Simulation summary

| Formula | System | Theory | Remark | Result |
|---|---|---|---|---|
| AlCl3 adsorbate on Si(111) with a complete Si–CH3 termination layer | molecular adsorption, coverage 0.87 nm⁻² | HSE06-D3//r2SCAN+rVV10 | not checked against measurements | adsorption energy (against half a free Al2Cl6 molecule) 0.04 eV |
| isolated slab with 8 metal-atom layers built from bulk P42/nmc HfO2 in the (112) orientation | orientation given for a 3.6 × 3.6 × 5.2 Å bulk cell, excess oxygen bound as peroxide, 1 O per 36 Å² cell on each surface | one-shot HSE06 on r2SCAN+rVV10 orbitals and geometries | not checked against measurements; the k-mesh can miss a band edge | electron affinity (from the bulk band edge, face with the higher vacuum level) 2.98 eV; electron affinity (from the bulk band edge, face with the lower vacuum level) 1.92 eV |
| β-Si3N4(0001) functionalized with NH2 at 6.0/nm² and NH at 6.0/nm² | band of the Si-N stretch of NH2 bonded to Hf and Si (mixed with the motion of the slab's own bonds; 4 modes per cell) at the reacting site after the step N-H* + Hf(OMe)4 → N-Hf(OMe)3* + MeOH, cell covering 1.5 square nanometres | r2SCAN+rVV10 | the product may have lower forms | mean length of the stretching bonds 1.748 Å; Cartesian force constant between the bond's two atoms (along the bond) 17.7 eV/Å²; share of the named motion in the band 43 % |
| the aqueous cleavage of the Si-N bond of Si(NH2)3-NHSiH3 (a cluster model of silicon nitride) by HF with H3PO4 | 3 further explicit waters, etchant at 1 mol/L, its parts already together, associative path | ωB97M-V/SMD//B3LYP-D4 | this method missed its lab check | electronic energy of the fourth transition state relative to the separated reactants (H transfer) -182.0 kJ/mol; electronic energy of the fourth intermediate relative to the separated reactants (adduct) -225.0 kJ/mol; electronic energy of the fifth transition state relative to the separated reactants (H transfer) -202.9 kJ/mol; electronic energy of the fifth intermediate relative to the separated reactants (adduct) -224.0 kJ/mol; electronic energy of the sixth transition state relative to the separated reactants (Si-N breaks) -170.0 kJ/mol; electronic energy of the product complex relative to the separated reactants -211.2 kJ/mol |
| Ga2O3 in the amorphous phase | O atom (bonded to 3 Ga; 2.41 Å from the defect) at an O vacancy holding two H (charge +2; as one H on metal and a hydroxyl; the missing O was bonded to 3 Ga; nearest metals Ga at 1.8 Å, Ga at 1.8 Å, Ga at 2.6 Å, Ga at 3.1 Å and Ga at 3.5 Å) | r2SCAN meta-GGA | not checked against measurements; a learned potential made the glass; without the cell's charged background, about 0.2 eV higher per unit of positive charge; with the core hole its sign may differ | initial-state O 1s binding-energy shift (relative to its element's mean in the defect-free film) 0.67 eV; initial-state O 1s binding-energy shift (relative to the same atom without the defect) 0.69 eV |
| α-cristobalite SiO2(101) with 4.9 single silanols per nm² | ordered monolayer of the aminosilane C6H17NSi (O-H* + R-SiMe2(NMe2) → O-SiMe2R* + HNMe2, R = ethyl), 2.45 molecules per nm², 2 per cell | r2SCAN+rVV10 on rev-vdW-DF2 geometries | not checked against measurements | reaction energy per molecule (from the uncoated surface and the gas, negative if favourable) -1.06 eV |
| bare GaN(10-10) | etch step *Ga + *NH2 + HCl(g) → *Ga-Cl + NH3(g) (HCl turning NH2 into NH3; once the site has reacted with 2 HCl), 0.99 nm² cell | r2SCAN+rVV10 | - | length of the new Ga-Cl bond in the product 2.28 Å |
| gas-phase reaction TaCl4(NEtMe) → TaCl3(NEtMe) + Cl | - | r2SCAN-D4//PBE0-D3(BJ) | - | bond dissociation enthalpy at 298 K 374.3 kJ/mol |
| amorphous InGaZnO4 of low density (5.53 g/cm³) | In atom (bonded to 5 O; 3.98 Å from the defect) at an O vacancy (charge 0; the missing O was bonded to 1 In, 1 Ga and 1 Zn; nearest metals Zn at 1.4 Å, Ga at 1.7 Å, In at 1.9 Å, Zn at 2.8 Å and Zn at 3.4 Å) | HSE06 on r2SCAN geometries | such values missed their lab check, which had only other elements; a learned potential made the glass | quadrupole coupling C_Q of ¹¹⁵In -271 MHz |
| gaseous Si(OH)4 | name: tetrahydroxysilane | ωB97M-V//ωB97X-D3(BJ) | - | O 2p share of the orbital emptied by vertical ionization 98 %; root-mean-square radius of the orbital emptied by vertical ionization 1.8 Å |
| 4H-SiC(0001), with one OH on each top Si atom | ordered monolayer of the silanetriol C8H20O3Si (O-H* + R-Si(OH)3 → O-Si(OH)2R* + H2O, R = octyl) | rev-vdW-DF2 | not checked against measurements; on the hexagonally stacked one of this polytype's two terraces; the silanes aren't cross-linked; a small difference, which magnifies errors | reaction energy per added molecule (on going from 3.49 to 4.07 per nm², negative if favourable) -0.9 eV; reaction energy per added molecule (on going from 4.07 to 4.88 per nm², negative if favourable) 2.3 eV |
| AlCl3 adsorbed on fluorinated bixbyite In2O3(111) with 3.4 bridging F per nm² | molecular adsorption, coverage 0.56 nm⁻² | r2SCAN+rVV10 | a bond of the surface opens | shortest bond from adsorbate Cl to surface In 2.72 Å; shortest bond from adsorbate Al to surface F 1.71 Å; largest change in Al-Cl bond length on adsorption 0.114 Å |